orthorhombic Fe$_{2}$CoPt$_{3}$ [No. 65], at a pressure of 5 GPa; vdW-DF2; density of states within about 0.4 eV of the Fermi level: 0.978 states/eV per atom; spin polarisation near the Fermi level: -37.82 %; largest spin moment on one atom: 2.853 μB
triclinic C$_{10}$H$_{34}$N$_{4}$Li$_{2}$O$_{22}$P$_{4}$ [No. 2]; DFT (LDA) (remark: doubtful: it includes the strain energy of another functional's geometry); energy of formation: -1.1 eV/atom
orthorhombic LaPdSi$_{2}$ [No. 63]; DFT-r2SCAN; longest distance from Si to its first shell of neighbours: 2.474 Å
orthorhombic ZnSnBi$_{2}$ [No. 59], ε_[001] = +2%, uniaxial; MGGAC; calculated band gap: 0.0 eV